Simulation summary

We ran r²SCAN on a neutral Ti-site vacancy in cubic O3SrTi in Pm-3m (Ti-rich conditions) and found that its formation energy is 14.41 eV.
We ran r2SCAN with HSE06 band edges on a Ta-site vacancy in As5Co5Ta4 in I-4 and found that its transition level above valence band (-1/-2) is 1.13 eV, its transition level below conduction band (-1/-2) is 0.76 eV, its transition level above valence band (-2/-3) is 1.64 eV and its transition level below conduction band (-2/-3) is 0.24 eV.
We ran r2SCAN+rVV10 on AgGaSeTe in Cc and found that its volume is 27.2 Å³/atom.
We ran r²SCAN on a (010) slab of β-NaFeO2-type CdGeN2 (top layer N, then CdGe) and found that its filled surface states above valence top is 0.20 eV and its tensile surface stress averaged over directions is -0.5 N/m.